First-principles data

We ran AM05 on As substituting for Sb (next to 4 Ga and 2 Sb) in In2Ga3Sb5 (F222) (1 in 15) (remark: doubtful: it includes the strain energy of another functional's geometry) and found that its substitution energy is 0.06 eV. When the (10-10) surface of SrRuGe3 (P6_3/mmc, hexagonal) (10.6 Å film) is calculated with HISS, the calculated bandgap is 0.00 eV. When CsRbV2N4 (F-43m) is calculated with PBEsol, the θ_D from the mean sound velocity is 388.7 K. We ran PET-MAD-S 1.6 (machine-learned potential) on FrLiHgSe2 (I-4m2, tetragonal) and found that its ΔE_f is -1.02 eV/atom. When Na (Im-3m) is calculated with r2SCAN (remark: doubtful), the electronic DOS in a window of about ±0.4 eV centered on the Fermi energy is 0.516 states/eV per atom. We ran r2SCANh on a neutral hydrogen interstitial in LaPbSbO6 (P312, trigonal) (27-atom cell) and found that its calculated maximum bandgap in the neighbourhood of the Fermi energy is 1.810 eV, its calculated electronic gap between occupied and empty levels is 0.738 eV, its net spin magnetisation per cell is 1 μB and its largest local magnetic moment (spin contribution) is 0.207 μB. We ran PBEsol on Mg8Bi (I4/mmm, tetragonal) and found that its bulk modulus is 39 GPa. We ran HSE06 on a boron dopant on a gallium site (site 4 of 6) in Ga6N3P2As (Pm, monoclinic) (1 in 12) and found that its substitution energy is 0.69 eV. When neutral antisite zinc on the mercury sublattice in Cd2HgZnS4 (P-4m2, tetragonal) (32-atom cell) is calculated with TPSS, the calculated maximum bandgap in the neighbourhood of the Fermi energy is 1.011 eV and the calculated electronic gap between occupied and empty levels is 1.011 eV. When the (10-10) surface of In2Sn7 (P-31m, trigonal) (4.9 Å film) is calculated with PBEsol (remark: doubtful: the cells may differ in a second way, such as a distortion that only some of them made, so their differences needn't come from the stated change), the surface energy per unit area is 0.46 J/m². We ran r2SCAN on Pt5Ag7 (Pm, monoclinic) and found that its unit-cell edge length a is 8.055 Å, its b-axis length is 2.811 Å and its lattice parameter c is 8.621 Å. We ran HSE06 on the (100) surface of BaAg3Sn (I4mm, tetragonal) (7.4 Å film) and found that its electronic DOS in a window of about ±0.2 eV centered on the Fermi energy is 0.470 states/eV per atom.